Simulation summary

G0W0 with the Bethe-Salpeter equation (from r2SCAN) gives Si$_2$O$_3$F$_2$ (R$\bar{3}$m) a calculated optical band gap (G0W0-BSE) of 8.75 eV, an energy of the lowest-lying direct excitonic state at the G₀W₀+BSE level of 8.76 eV and a calculated binding energy of the exciton associated with the optical gap of 1.31 eV.
G0W0 with the Bethe-Salpeter equation (from r2SCAN) predicts that AlMoO4F (C2/c) (remark: estimated for the indirect exciton, with the direct one at 4.55 eV) has a calculated optical band gap (G0W0-BSE) of 4.43 eV.